Calculated properties

adsorbed RuO4 on Ru(0001) with preadsorbed CH3 at 5.9 per nm², 1.02 nm² of surface per periodic cell by rev-vdW-DF2 (remark: an adsorbed state may be short-lived; it may split as it lands) => shortest bond between an Ru atom of the adsorbate and an Ru atom of the surface 2.48 Å, minimum bond length from adsorbed-species oxygen to surface ruthenium 1.96 Å, longest intra-adsorbate Ru-O bond length 2.14 Å